Q: What does hybrid DFT (HSE06) give for a regular Si atom (as a self-trapping site) near the interface of SiO2 on the polar faces of 4H-SiC (5.3 Å into amorphous SiO2 from interface 2 (C face, (000-1), of 4H-SiC), site bonded to 4 O) (remark: one site in one model; shallow levels aren't counted)?
A: The stable charge across the gap of 4H-SiC is 0.00 e.